First-principles data

GGA-PBEsol gives neutral In<sub>As</sub> (site 5 of 5) in In<sub>6</sub>NAs<sub>5</sub> [P3m1] (36-atom cell, from the pure elements) a formation energy of 1.9 eV. r²SCAN predicts that neutral V<sub>Pt</sub> (5-fold site) in Ca<sub>2</sub>Pt<sub>3</sub>PdAl<sub>4</sub> [P-4m2] (30-atom cell, from the pure elements) has a formation energy of 3.4 eV. GGA-PBEsol predicts that a neutral Rh-on-Ga antisite in RhPdGa [I4mm] (27-atom cell, from the pure elements) has a formation energy of 2.2 eV. GGA-PBEsol predicts that a neutral S interstitial in La2NiS [Cmcm] (32-atom cell, from the pure elements) (remark: doubtful: it relaxed to a cell whose proportions differ from the given one's by over 8%) has a formation energy of -2.7 eV. SevenNet-l3i5 (machine-learned potential) predicts that a neutral Te-on-Zn antisite (site 4 of 6) in Zn6S4SeTe [Cm] (36-atom cell, from the pure elements) has a formation energy of 2.7 eV. HSE predicts that neutral V<sub>Se</sub> (site 3 of 4) in RbTi<sub>5</sub>Se<sub>8</sub> [C2/m] (28-atom cell, from the pure elements) (remark: doubtful: it includes the strain energy of another functional's geometry) has a formation energy of 2.9 eV. SevenNet-0 (machine-learned potential) predicts that neutral V<sub>Pt</sub> (next to 8 Pt and 4 Sb) in CrPt<sub>6</sub>Sb [P4/mmm] (32-atom cell, from the pure elements) has a formation energy of 0.2 eV. r2SCAN+D3(BJ) gives neutral V<sub>Sr</sub> (6-fold site) in Sr<sub>4</sub>Te<sub>3</sub> [R-3m] (28-atom cell, Sr-rich) a formation energy of 3.1 eV. GGA-PBEsol predicts that neutral V<sub>Mn</sub> in CsCl-type MnRh (32-atom cell, Mn-rich) has a formation energy of 1.9 eV. GGA-PBEsol predicts that neutral V<sub>Al</sub> in BaAg<sub>2</sub>AlSe<sub>4</sub> [I222] (32-atom cell, from the pure elements) has a formation energy of 4.0 eV. PET-OMAD-S (machine-learned potential) predicts that neutral Pt<sub>Ga</sub> (site 2 of 2) in MgPt<sub>12</sub>Ga<sub>3</sub> [P4/mmm] (32-atom cell, from the pure elements) has a formation energy of 1.9 eV. vdW-DF3-opt2 predicts that neutral V<sub>N</sub> (site 3 of 8) in In<sub>6</sub>GaAlN<sub>8</sub> [Cm] (32-atom cell, from the pure elements) (remark: doubtful: it includes the strain energy of another functional's geometry) has a formation energy of 2.9 eV. HSE gives neutral V<sub>Ta</sub> (site 1 of 2) in LaAlTa<sub>2</sub>O<sub>8</sub> [Cm] (24-atom cell, from the pure elements) (remark: doubtful: it includes the strain energy of another functional's geometry) a formation energy of 15.6 eV. HSE predicts that a neutral Ru vacancy in TaRuCoZn [F-43m] (32-atom cell, from the pure elements) (remark: doubtful: it includes the strain energy of another functional's geometry) has a formation energy of 2.8 eV. HSE predicts that neutral V<sub>B</sub> (next to 1 As, 2 P and 1 Sb) in B<sub>4</sub>PAs<sub>2</sub>Sb [Cm] (48-atom cell, from the pure elements) (remark: doubtful: it includes the strain energy of another functional's geometry) has a formation energy of 2.9 eV. HSE predicts that a neutral Ga vacancy (5-fold site) in Ba2CuGa3Al4 [P-4m2] (30-atom cell, from the pure elements) (remark: doubtful: it includes the strain energy of another functional's geometry) has a formation energy of 1.8 eV. r²SCAN gives neutral V<sub>Ag</sub> in Y<sub>4</sub>Ag [I4/m] (25-atom cell, Ag-rich) a formation energy of 1.4 eV. GGA-PBEsol gives a neutral Te-on-Se antisite (next to 6 Pb) in Pb3SnSe2Te2 [R3m] (32-atom cell, from the pure elements) a formation energy of 0.4 eV. r²SCAN predicts that neutral O<sub>i</sub> in Pt<sub>2</sub>Au<sub>13</sub> [P-1] (30-atom cell, Pt-rich) has a formation energy of 1.2 eV. HSE predicts that neutral Ca<sub>i</sub> in Na<sub>3</sub>Ca<sub>2</sub>BiO<sub>6</sub> [Fddd] (24-atom cell, from the pure elements) (remark: doubtful: it includes the strain energy of another functional's geometry) has a formation energy of -1.7 eV. DFT-LDA predicts that neutral S<sub>Te</sub> (next to 2 Mo and 1 W) in a sheet of WMoS<sub>2</sub>Te<sub>2</sub> (36-atom cell, from the pure elements) (remark: doubtful: it includes the strain energy of another functional's geometry) has a formation energy of -1.9 eV. optB88-vdW gives neutral Ge<sub>Si</sub> in SrZn<sub>2</sub>GeSi [I4mm] (25-atom cell, from the pure elements) (remark: doubtful: it includes the strain energy of another functional's geometry) a formation energy of -0.1 eV. HSE gives neutral In<sub>As</sub> (site 1 of 3) in In<sub>5</sub>Al<sub>2</sub>PAs<sub>6</sub> [I-4m2] (28-atom cell, from the pure elements) (remark: doubtful: it includes the strain energy of another functional's geometry) a formation energy of 3.1 eV. GGA-PBEsol gives neutral V<sub>Ag</sub> in Mg<sub>2</sub>Au<sub>9</sub>Ag [P4/mmm] (48-atom cell, from the pure elements) a formation energy of 0.6 eV.